{"compound": "tetragonal (P42/nmc) HfO2 with Al on 12.5% of the cation sites and compensating vacancies on 3.12% of the O sites", "system": "stress-free, one quasi-random Hf28Al4O62 cell", "method": "LDA", "remark": "the same calculation in r2SCAN+rVV10 missed its lab check; the tetragonal cell is distorted, and is tetragonal only on average", "direction-averaged clamped-strain static permittivity": 26.4, "lowest principal low-frequency permittivity at constant strain, electronic plus ionic": 18.9, "intermediate principal static dielectric constant at constant strain": 25.2, "largest principal static dielectric constant at fixed strain": 35.1}
{"compound": "oxygen vacancy in amorphous Ga–Zn–O (Ga:Zn = 5:1)", "system": "simulation cell of 174 atoms, sample ID 2", "method": "r²SCAN", "remark": "a learned potential made the glass; not checked against measurements", "percolation barrier for migration, referenced to the deepest site, charge +2 [eV]": 1.62}
{"compound": "alpha-Al2O3", "space_group": "R-3c", "system": "interstitial Pd", "method": "G0W0 from r²SCAN + r²SCAN relaxation energies", "remark": "a lower state may be missing; less sure for a partly filled d or f shell; the host's gap may be too narrow; not converged with the cell's size; not checked against measurements", "donor level (1+/0) above E_v [eV]": 4.92, "transition level (0/2-) above E_v [eV]": 7.79}
{"compound": "reaction Ru(CH2CHCHCH2)(PhEt)* → Ru(CH2CHCHCH)(PhEt)* + H* on Ru(0001) precovered with 3.8 NH per nm²", "system": "1.59 nm² cell, PhEt: ethylbenzene", "method": "harmonic transition-state theory on rev-vdW-DF2", "remark": "this method missed its lab check on clean surfaces' barriers; may be too fast, as any rise to the separated fragments isn't counted", "lg(k_fwd/s⁻¹) at 200 °C": 10.6, "lg(k_fwd/s⁻¹) at 300 °C": 10.9, "lg(k_fwd/s⁻¹) at 400 °C": 11.2, "log10 of the reactive sticking coefficient at 300 °C, neglecting site blocking by the layer": 0.0}
{"compound": "methylated amorphous SiO2 as a model for SiOCH, with 2.8 Si–CH3 nm⁻² and 1.4 OH nm⁻²", "system": "reaction Ru(dmbd)(CO)3 → Ru(dmbd)(CO)2* + CO (Ru(dmbd)(CO)3 = tricarbonyl(2,3-dimethylbutadiene)ruthenium) at a full inhibitor layer of acetic acid (bound by AcOH + OH* → C2H3O2* + H2O; 0.7 per nm²), lateral cell area 1.45 nm², under 10 Pa of gas", "method": "transition-state theory on ωB97M-V//r²SCAN+rVV10", "remark": "not checked against measurements; an unconfirmed saddle; one patch of a glass that a learned potential made; the slab may have a lower form; with estimated vibrations", "Arrhenius activation energy of the reaction from the adsorbed state at 250 °C [eV]": 1.49, "log10 of the first-order rate constant for reaction of the adsorbed species, in s⁻¹, at 250 °C": -1.4, "base-10 logarithm of the reverse rate coefficient in s⁻¹ at 250 °C": 9.9, "log10 of the reactive uptake coefficient at 250 °C": -14.4}
{"compound": "MoO2Br2* dissociation to MoO2Br* + Br* on Br/Mo(110) with an initial coverage of 3.6 Br atoms/nm²", "system": "simulation cell of 1.12 nm² in the surface plane", "method": "RPBE//rev-vdW-DF2", "remark": "the layer rearranges into a higher form than its reference, and a lower one may exist; it may split as it lands; the saddle has no imaginary mode on a rigid slab", "activation barrier relative to the adsorbed reactant [eV]": 0.20}
{"compound": "unsupported 6-cation-layer Hf0.5Zr0.5O2 (110) slab cleaved from the tetragonal P42/nmc phase", "system": "indexed with a = 3.6 Å, b = 3.6 Å, c = 5.2 Å, alternating Hf/Zr layers, coverage of 1 NH3 per 26 Å² surface cell on each side", "method": "r²SCAN+rVV10", "remark": "not checked against measurements; it may have no barrier to the lower form; sensitive to the arrangement of H; only metastable; the k-mesh can miss a band edge", "electron affinity measured from the bulk E_C to the mean of the two surface vacuum levels [eV]": 1.90}
{"compound": "two-atom system of uncharged Li and Bi in free space", "system": "energies in the center-of-mass system, collision at zero impact parameter, lowest state found", "method": "scalar-relativistic Hartree-Fock", "remark": "not checked against measurements", "minimum approach distance at an energy of 300 eV [angstrom]": 0.576, "minimum approach distance at an energy of 1000 eV [angstrom]": 0.370, "minimum approach distance at an energy of 3000 eV [angstrom]": 0.230}
{"compound": "adsorbed TaF2 on Al-terminated Al3Ta(110)", "method": "RPBE//rev-vdW-DF2", "remark": "the same calculation in rev-vdW-DF2 missed its lab check", "formation energy, ΔE_form, using solid Ta, HF gas and H2 gas as references [eV]": -1.86}
{"compound": "B1 MgO", "system": "Pb(Mg) center, most favourable atomic arrangement for each defect charge", "method": "DD-r²SCAN", "remark": "not checked against measurements", "relaxation volume in charge state 0 [Å3]": 20.1, "slope of the defect formation energy versus biaxial strain in the (001) plane (tensile positive) for charge state 0 [meV/%]": -318, "∂E_form/∂ε for [110] uniaxial loading with free lateral relaxation, tensile strain positive, charge 0 [meV/%]": -149}
{"compound": "Al(CH3CH(CH3)O)(CH3)(ad) dissociation to Al(CH3CH(CH3)O)(ad) + CH3(ad) over Al3Ti(110) with Al termination", "method": "harmonic transition-state theory on RPBE//rev-vdW-DF2", "lg(k_fwd/s⁻¹) at 200 °C": 4.8, "lg(k_fwd/s⁻¹) at 300 °C": 6.2, "lg(k_fwd/s⁻¹) at 400 °C": 7.2, "300 °C reverse rate constant per site at unit coverages, log10(k/s⁻¹)": 11.5}
{"compound": "Co-doped m-ZrO2 (P21/c), 3.12 cat% Co, with 1.56% compensating O vacancies", "system": "cell and ions relaxed to zero stress, single Zr31CoO63 SQS cell", "method": "r²SCAN+rVV10", "monoclinic angle [deg]": 99.3, "average volume per cation [Å3]": 35.00, "total magnetic moment of the cell (spin only, ferromagnetic initialization) [Bohr magnetons]": 3}
{"compound": "cubic AlNi", "space_group": "Pm-3m, no. 221", "system": "randomly distributed substitutional Al on Ni sites, c = 6.1/100 per lattice site, or 12% relative to Ni sites only", "method": "PBEsol", "root-mean-square displacement of atoms from their ideal lattice positions [angstrom]": 0.13, "largest principal strain against the perfect crystal at equal volume (in any cell, uncertain by up to 2 points) [%]": 1.0}
{"compound": "an extra Li atom in amorphous Al2SiO5", "system": "charge +1, mean over cells", "method": "PBEsol on r²SCAN geometries", "remark": "not checked against measurements; a learned potential made the glass", "barrier for 10 Å migration out of its deepest site [eV]": 1.39}
{"compound": "reaction Mo((CH3)3CN)2(NH)* → Mo((CH3)3CN)2N* + H* on Mo/N-terminated β-Mo2N(001)", "method": "rev-vdW-DF2", "remark": "this method puts whole depositions too far uphill; the program warned about an electronic state", "surface reaction energy ΔE, each adsorbate in its own cell [eV]": 0.22}
{"compound": "gaseous Ru(C2H4)", "system": "name: (ethylene)ruthenium", "method": "ωB97X-D3(BJ)", "r(Ru-C) (center to ligand) [angstrom]": 2.046}
{"compound": "α-GeTe", "space_group": "R3m, no. 160", "system": "Cl(i) center", "method": "r²SCAN+rVV10", "remark": "the guest may have taken a host atom's site", "d_min(Cl–Ge), q = -1 [angstrom]": 2.33}
{"compound": "a-InGaO (In:Ga = 1:2)", "system": "O atom (bonded to 1 In and 2 Ga at 1.86 to 2.14 Å), defect-free, melt-quenched sample 2", "method": "r²SCAN", "remark": "such values missed their lab check; a learned potential made the glass", "oxygen-17 quadrupolar coupling C_Q [MHz]": 3.22, "electric field gradient asymmetry parameter": 0.20}
{"compound": "β-Si3N4", "system": "Ta(i) center, charge -2, spin 1/2, about C1 symmetry, nucleus: Si with 4 N at 1.71 to 1.75 Å, 3.46 Å from the atom with the most spin, mean of 2 alike", "method": "PBEsol on HSE06 geometries", "remark": "a lower, rearranged state exists", "net spin within the atom's Voronoi cell [electrons]": 0.004}
{"compound": "amorphous InGaZnO_x (In/Ga/Zn molar ratio 3/1/2)", "system": "In atom (bonded to 5 O at 2.04 to 2.29 Å), defect-free, melt-quenched sample 2", "method": "r²SCAN with semicore states", "remark": "such values missed their lab check, which had only other elements; a learned potential made the glass", "¹¹⁵In NMR quadrupolar coupling parameter C_Q [MHz]": 226}
{"compound": "amorphous InGaZnO_x (In/Ga/Zn molar ratio 10/1/1)", "system": "O atom (bonded to 2 In and 1 Ga; to 2 In, 1 Ga and 1 Zn without the defect; 3.08 Å from the defect) at an O vacancy (charge 0; the missing O was bonded to 3 In; nearest metals In at 2.0 Å, In at 2.1 Å, In at 2.3 Å, In at 2.9 Å and Zn at 3.2 Å)", "method": "r²SCAN", "remark": "not checked against measurements; a learned potential made the glass; it may ionize in a larger cell; with the core hole its sign may differ", "initial-state chemical shift of the O 1s binding energy from its mean in the defect-free film [eV]": -0.04, "initial-state contribution to the O 1s binding energy shift, referenced to the same atom with no defect present [eV]": 0.19}
{"compound": "a-InZnO (In:Zn = 1:3)", "system": "O atom (bonded to 1 In and 3 Zn; to 1 In and 2 Zn without the defect; 3.33 Å from the defect) at interstitial H (charge -1; as a hydroxyl; nearest metals Zn at 2.3 Å, Zn at 2.3 Å, Zn at 2.4 Å, Zn at 2.5 Å and Zn at 2.7 Å)", "method": "r²SCAN", "remark": "not checked against measurements; a learned potential made the glass; it may ionize in a larger cell; metals trap two of the electrons, and in HSE06 such forms are almost never as stable as charge +1; includes a lasting rearrangement of the glass; without the cell's charged background, about 0.2 eV higher per unit of positive charge; with the core hole its sign may differ", "initial-state chemical shift of the O 1s binding energy from its mean in the defect-free film [eV]": -0.32, "initial-state contribution to the O 1s binding energy shift, referenced to the same atom with no defect present [eV]": -0.15}
{"compound": "bare AlN(10-10) surface", "system": "reaction NH3(g) → NH2* + H* (dissociative adsorption; NH2 goes to the Al atom and H to the N atom) at two top atoms that surface each other across a trough (bare Al and bare N), 1.23 nm² slab cell", "method": "rev-vdW-DF2//r²SCAN+rVV10", "remark": "r2SCAN+rVV10 missed its lab check on barriers", "activation energy from the adsorbed state [eV]": 0.14, "transition state energy with respect to the isolated reactants [eV]": -1.68, "energy barrier of the reverse step [eV]": 0.25}
{"compound": "glassy InGaZnO4", "system": "O atom (bonded to 1 Ga and 2 Zn; to 1 In, 1 Ga and 2 Zn without the defect; 3.81 Å from the defect) at interstitial H (charge -1; as a hydroxyl; nearest metals Ga at 2.3 Å, In at 2.8 Å, In at 2.9 Å, In at 3.2 Å and In at 3.3 Å)", "method": "r²SCAN", "remark": "not checked against measurements; a learned potential made the glass; it may ionize in a larger cell; metals trap two of the electrons, and in HSE06 such forms are almost never as stable as charge +1; without the cell's charged background, about 0.2 eV higher per unit of positive charge; with the core hole its sign may differ", "initial-state chemical shift of the O 1s binding energy from its mean in the defect-free film [eV]": -0.12, "initial-state contribution to the O 1s binding energy shift, referenced to the same atom with no defect present [eV]": -1.25}